First-principles data

With r2SCAN, we obtain for an In atom (bonded to 5 O; 3.57 Å from the defect) at interstitial H (charge -1; as H on metal; nearest metals In at 1.8 Å, In at 3.0 Å, Ga at 3.1 Å, Ga at 3.2 Å and Ga at 3.2 Å) in amorphous InGaZnO_x (In/Ga/Zn molar ratio 1/4/1) (remark: not checked against measurements; a learned potential made the glass; usually not the lowest form at this charge; includes a lasting rearrangement of the glass; without the cell's charged background, about 0.2 eV higher per unit of positive charge; with the core hole its sign may differ) an initial-state In 1s binding-energy shift (relative to its element's mean in the defect-free film) of 0.36 eV and an initial-state In 1s binding-energy shift (relative to the same atom without the defect) of -0.23 eV. With r2SCAN, we obtain for an In atom (bonded to 6 O; 3.69 Å from the defect) at interstitial H (charge -1; as H on metal; nearest metals In at 1.8 Å, In at 1.9 Å, In at 2.9 Å, In at 3.2 Å and In at 3.3 Å) in amorphous indium-gallium oxide (3:1 In:Ga) (remark: not checked against measurements; a learned potential made the glass; usually not the lowest form at this charge; without the cell's charged background, about 0.2 eV higher per unit of positive charge; with the core hole its sign may differ) an initial-state In 1s binding-energy shift (relative to its element's mean in the defect-free film) of -0.85 eV and an initial-state In 1s binding-energy shift (relative to the same atom without the defect) of -0.06 eV. Calculations on an In atom (bonded to 7 O; to 6 O without the defect; 2.56 Å from the defect) at interstitial H (charge +1; as a hydroxyl; nearest metals In at 2.5 Å, In at 2.6 Å, Ga at 2.6 Å, In at 3.0 Å and In at 3.3 Å) in amorphous indium-gallium oxide (2:1 In:Ga) with r2SCAN (remark: not checked against measurements; a learned potential made the glass; without the cell's charged background, about 0.2 eV higher per unit of positive charge; with the core hole its sign may differ) yield an initial-state In 1s binding-energy shift (relative to its element's mean in the defect-free film) of 0.18 eV and an initial-state In 1s binding-energy shift (relative to the same atom without the defect) of 0.27 eV. With r2SCAN, we obtain for an In atom (bonded to 6 O; 3.03 Å from the defect) at an O vacancy holding two H (charge +2; as one H on metal and a hydroxyl; the missing O was bonded to 2 In and 1 Ga; nearest metals Ga at 1.8 Å, In at 2.3 Å, In at 2.9 Å, In at 3.7 Å and Ga at 3.7 Å) in amorphous indium-gallium oxide (1:1 In:Ga) (remark: not checked against measurements; a learned potential made the glass; without the cell's charged background, about 0.2 eV higher per unit of positive charge; with the core hole its sign may differ) an initial-state In 1s binding-energy shift (relative to its element's mean in the defect-free film) of 0.59 eV and an initial-state In 1s binding-energy shift (relative to the same atom without the defect) of 0.31 eV. With r2SCAN, we obtain for an In atom (bonded to 4 O; 3.51 Å from the defect) at two interstitial H from a split H2 (charge 0; as one H on metal and a hydroxyl; the metals nearest to either H are Zn at 1.6 Å, Zn at 2.3 Å, Zn at 2.4 Å, Zn at 2.4 Å and Zn at 2.6 Å) in amorphous indium-zinc oxide (1:3 In:Zn) (remark: not checked against measurements; a learned potential made the glass; with the core hole its sign may differ) an initial-state In 1s binding-energy shift (relative to its element's mean in the defect-free film) of 0.35 eV and an initial-state In 1s binding-energy shift (relative to the same atom without the defect) of -0.01 eV. With r2SCAN, we obtain for an In atom (bonded to 5 O; to 6 O without the defect; 2.26 Å from the defect) at an O vacancy with one H 2.8 Å away (charge -1; as H on metal; the missing O was bonded to 3 In; the metals nearest to the vacant site are In at 1.5 Å, In at 1.9 Å, In at 2.3 Å, In at 2.8 Å and In at 3.4 Å) in amorphous indium-zinc oxide (5:1 In:Zn) (remark: not checked against measurements; a learned potential made the glass; metals trap two of the electrons, and in HSE06 such forms are almost never as stable as charge +1; without the cell's charged background, about 0.2 eV higher per unit of positive charge; with the core hole its sign may differ) an initial-state In 1s binding-energy shift (relative to its element's mean in the defect-free film) of 0.17 eV and an initial-state In 1s binding-energy shift (relative to the same atom without the defect) of 0.29 eV. With r2SCAN, we obtain for an In atom (bonded to 5 O; 3.73 Å from the defect) at interstitial H (charge +1; as a hydroxyl; nearest metals Zn at 2.5 Å, In at 2.6 Å, In at 2.6 Å, In at 2.7 Å and In at 3.1 Å) in amorphous indium-zinc oxide (1:1 In:Zn) (remark: not checked against measurements; a learned potential made the glass; includes a lasting rearrangement of the glass; without the cell's charged background, about 0.2 eV higher per unit of positive charge; with the core hole its sign may differ) an initial-state In 1s binding-energy shift (relative to its element's mean in the defect-free film) of 0.17 eV and an initial-state In 1s binding-energy shift (relative to the same atom without the defect) of -0.17 eV.